DFT results

compound & symmetry & case & functional & remark & result \\
\hline
SrTiO3 & Pm-3m & (110) surface, cubic perovskite structure, 16.6 Å slab, relaxed in the 1×1 cell, a cut that shares one atomic plane's atoms between the two sides, with O outermost on both sides, for the Ti atom 1.04 Å below the outermost atom & r2SCAN & in r2SCAN the structure is unstable, or nearly so, even before it's strained; may depend on the slab's thickness & outward displacement from the bulk site 0.01 Å; lateral displacement from the bulk site 0.22 Å; Bader charge 2.20 e; shortest Ti-O distance 1.74 Å \\
decomposition of surface-bound (CH$_{3}$)$_{3}$CNH$_{2}$ to surface-bound CH$_{3}$C(CH$_{2}$)(CH$_{3}$)NH$_{2}$ and H on Ru(0001) with 2.9 coadsorbed CH$_{2}$CHCH$_{2}$ per nm² & - & 1.02 nm² of surface per periodic cell & harmonic transition-state theory on RPBE//rev-vdW-DF2 & may be too fast, as any rise to the separated fragments isn't counted; the reactant is unbound in this method, so this means little & log10 of the forward rate constant in s⁻¹ (200 °C) 2.1; log10 of the forward rate constant in s⁻¹ (300 °C) 3.8; log10 of the forward rate constant in s⁻¹ (400 °C) 5.1 \\
amorphous In-Ga-Zn oxide (In:Ga:Zn = 3:2:1) & - & O atom (bonded to 2 In and 2 Ga; 2.72 Å from the defect) at an O vacancy holding one H (charge -1; as H on metal; the missing O was bonded to 2 In and 2 Ga; nearest metals Ga at 1.6 Å, Ga at 1.7 Å, In at 2.5 Å, In at 2.9 Å and In at 3.5 Å) & HSE06 on r2SCAN geometries & such values missed their lab check; a learned potential made the glass; metals trap two of the electrons, and in HSE06 such forms are almost never as stable as charge +1; includes a lasting rearrangement of the glass; the sign means little, as η is near 1 & quadrupole coupling C_Q of ¹⁷O 2.37 MHz \\
zinc-blende cadmium(II) telluride & F$\bar{4}$3m & Re$_\text{Cd}$, M$_{tot}$ = 1 μ_B at q = +2, M$_{tot}$ = 0 μ_B at q = +1 & r2SCAN & from an extrapolated curve; such barriers missed their lab check, and real ones can be far lower & classical capture barrier from the configuration-coordinate curves (hole capture at charge +1) 0.00 eV \\
a-InZnO (In:Zn = 1:5) & - & O atom (bonded to 2 In and 2 Zn; 3.43 Å from the defect) at an O vacancy holding one H (charge +1; as H on metal; the missing O was bonded to 4 Zn; nearest metals Zn at 1.9 Å, Zn at 2.0 Å, Zn at 2.1 Å, Zn at 2.1 Å and Zn at 3.5 Å) & r2SCAN & not checked against measurements; a learned potential made the glass; without the cell's charged background, about 0.2 eV higher per unit of positive charge; with the core hole its sign may differ & initial-state O 1s binding-energy shift (relative to its element's mean in the defect-free film) 0.42 eV; initial-state O 1s binding-energy shift (relative to the same atom without the defect) 0.25 eV \\
non-crystalline SiOₓ of composition x = 1.75 (Si$_{40}$O$_{70}$ cell) & - & reaction Si-Si + HBr → Si-Br + H-Si of one molecule with one Si-Si bond, one 2.3 Å Si–Si bond chosen for a low-energy product, attacked Si bonded to 3 O and 1 Si, leaving Si bonded to 3 O and 1 Si at 110°, 110° and 111° to the bond & transition-state theory on r2SCAN+rVV10 & not checked against measurements; the glass is a bond-switching model; other bonds change too; no tunnelling or back reaction & log10 of the prefactor in s⁻¹ (including the zero-point term, 25 °C) 13.6; log10 of the rate constant in s⁻¹ (once the molecule is beside the bond, 400 °C) 4.2; log10 of the rate per bond in s⁻¹ (in equilibrium with the gas at 1 bar, 400 °C) -12.4; log10 of the prefactor in s⁻¹ (including the zero-point term, 400 °C) 13.1; log10 of the rate constant in s⁻¹ (once the molecule is beside the bond, 900 °C) 7.8; log10 of the rate per bond in s⁻¹ (in equilibrium with the gas at 1 bar, 900 °C) -4.8 \\
m-zirconium(IV) oxide & - & (C$_\text{O}$ + Mg$_\text{Zr}$) complex, charge 0, spin 1, on the O site with 3 Zr at a mean 2.09 Å, about C1 symmetry, nucleus: Mg with 6 O at 2.00 to 2.34 Å and 1 C at 2.40 Å, part of the defect, 2.4 Å from the atom with the most spin & DD-PBE0 on HSE06 geometries & the sign means little, as η is near 1 & quadrupole coupling eQVzz/h of ²⁵Mg -3.76 MHz \\
atomic H adsorbed on Si-terminated MnP-type RhSi(011) (axes b < a < c) precovered with 12.6 H per nm² & - & 1.58 nm² of surface per periodic cell & RPBE//rev-vdW-DF2 & the same calculation in rev-vdW-DF2 missed its lab check on clean surfaces & formation energy (against H2(g)) 0.26 eV; change in adsorption energy from the clean surface (positive if weaker) 0.48 eV \\
amorphous SiO$_{2}$ surface model (OH coverage = 4.1 nm⁻²) & - & band of the O-H stretch of OH bonded to Si (2 modes per cell) at the reacting site before the step O-H* + O-Ru(C5H5)* → (O)2Ru* + CpH (earlier: RuCp2 binds at O-H and loses Cp as CpH), cell covering 1.5 square nanometres & PBEsol & such values missed their lab check in r2SCAN+rVV10; one small patch, and a learned potential made the glass & harmonic wavenumber (intensity-weighted mean) 3740 cm-1 \\
adsorbate-free Rh(111) & - & band of the antisymmetric deformation of CH3 bonded to C (mixed with the scissor of CH2 bonded to C and Rh; the lower in wavenumber of 2 such; one mode per cell) at the reacting site after the step ZnEt2 → ZnEt* + Et*, cell covering 1.0 square nanometres & r2SCAN+rVV10 & the product may have lower forms & share of the named motion in the band 48 % \\
amorphous mixed oxide of indium, gallium and zinc in the atomic proportions 1:1:4 & - & O atom (bonded to 1 In and 3 Zn; 3.44 Å from the defect) at an O vacancy with one H 2.9 Å away (charge -1; as H on metal; the missing O was bonded to 4 Zn; the metals nearest to the vacant site are Zn at 1.1 Å, Zn at 1.6 Å, Zn at 2.2 Å, Zn at 3.2 Å and Zn at 3.3 Å) & r2SCAN & such values missed their lab check; a learned potential made the glass; metals trap two of the electrons, and in HSE06 such forms are almost never as stable as charge +1; includes a lasting rearrangement of the glass & quadrupole coupling C_Q of ¹⁷O 2.64 MHz; field-gradient asymmetry η 0.47 \\
carbon & Fd$\bar{3}$m & N$_\text{C}$, M$_{tot}$ = 1 μ_B at q = 0, M$_{tot}$ = 0 μ_B at q = -1 & HSE06 + one-dimensional multiphonon theory & such values missed their lab check badly, and real capture can be far faster & direct multiphonon capture cross-section at 300 K (electron capture at charge 0) 4e-16 cm²; direct multiphonon capture cross-section at 150 K (electron capture at charge 0) 5.3e-16 cm²; direct multiphonon capture cross-section at 450 K (electron capture at charge 0) 3.7e-16 cm²; direct multiphonon capture coefficient at 300 K (electron capture at charge 0) 6.7e-09 cm³/s; activation energy of the capture cross-section near 300 K (electron capture at charge 0) -0.01 eV \\
a-GaZnO (Ga:Zn = 2:1) & - & Ga atom (neighbours O at 1.83, 1.85, 1.96 and 1.99 Å; nearest metal Zn at 2.68 Å; 2.74 Å from the defect) at an O vacancy (charge +2; the missing O was bonded to 3 Ga; nearest metals Ga at 2.7 Å, Ga at 2.7 Å, Ga at 3.3 Å, Zn at 3.3 Å and Ga at 3.3 Å) & HSE06 ΔSCF on r2SCAN geometries & not checked against measurements; a learned potential made the glass; without the cell's charged background, about 0.2 eV higher per unit of positive charge & core-level Ga 2p binding-energy shift (relative to its element's mean in the defect-free film) 0.52 eV \\
gas-phase oxygen transfer Rh(acac)(cod) + N2O → RhO(acac)(cod) + N2 & - & acac: acetylacetonate, cod: 1,5-cyclooctadiene & PW6B95-D3(BJ)//ωB97X-D3(BJ) & the same calculation in ωB97M-V missed its lab check on activation energies; a far lower saddle may exist & activation enthalpy at 298 K (from separated reactants, triplet path) 180.1 kJ/mol \\
wurtzite gallium mononitride & - & (Ca$_\text{Ga}$ + Cd$_\text{Ga}$) complex, charge -1, spin 1/2, about Cs symmetry, nucleus: Ga with 4 N at 1.90 to 1.94 Å, 1.9 Å from the atom with the most spin, mean of 2 alike & DD-PBE0 on HSE06 geometries & - & quadrupole coupling eQVzz/h of ⁶⁹Ga 11.0 MHz; net spin on the atom (in its Voronoi cell) -0.005 electrons \\
silicon dangling bond backed by one germanium, one oxygen and one silicon atom near the interface of HfO$_{2}$/SiO$_{2}$ on Si$_{0.5}$Ge$_{0.5}$(001) strained to the silicon lattice & - & 0.7 Å into the Si0.5Ge0.5 from interface 1, the upper (001) face of Si0.5Ge0.5 against SiO2, total charge 0, reaction: Si• + NH3 → Si-NH2 + H & LC-ωPBE & one path at one site in one model; the molecule starts bonded to another atom; the released atom ends up bonded, not free; not checked against measurements & reaction energy (final less initial state) 1.43 eV \\